DFT results

1. one N atom replacing one O atom in a-InGaZnO4 at a reduced density of 4.75 g/cm³, on a threefold-coordinated O site with Ga (1.86, 1.89 Å) and In (2.23 Å) neighbors in the pristine host: DFT-HSE06 (remark: a learned potential made the glass; not checked against measurements, and a related check on crystals missed; the RPA puts such levels lower in energy; one site in one model; includes a lasting rearrangement of the glass) transition level below conduction band (+1/-1) 0.96 eV